pristine (001) facet of m-HfO2, surface Hf atom (bonded to 6 O, and to O of the adsorbate; 1.2 Å below the adsorbate-free surface's top heavy atom) beside intact adsorbed CoCp(CO)2, areal coverage of 0.95 per square nanometer by r2SCAN on r2SCAN+rVV10 geometries (remark: the surface is metastable, as it has a lower form; a bond of the surface opens) -> Bader charge on Hf in the ground state 2.58 e
cubic RuSi (ruthenium monosilicide) (Pm-3m, No. 221), Hf diffusion via vacancies, Ru-site substitutional–vacancy pair, vacancy also on the Ru site by r²SCAN -> Bader charge on Hf at the saddle point 1.52 e, m_Hf at the TS 0 Bohr magnetons, defect relaxation volume in the saddle-point configuration 13.8 Å^3, minimum Hf-Si distance at the transition state 2.67 Å, minimum Hf-Ru distance at the transition state 2.73 Å
ordered Hf0.5Zr0.5O2 (Pc, No. 7), complex of substitutional Y on the Zr site and substitutional F on the O site, polar orthorhombic phase, Hf and Zr in alternate (001) planes, charge 0, on the O site with 2 Zr at 2.04 to 2.16 Å and 1 Hf at 2.13 Å, atom: Hf with 6 O at 2.03 to 2.25 Å and 1 F at 2.17 Å, 2.2 Å from the defect by r²SCAN -> ground-state Bader charge of Hf 2.66 e, Δq_Bader(Hf) relative to the pristine bulk 0.00 e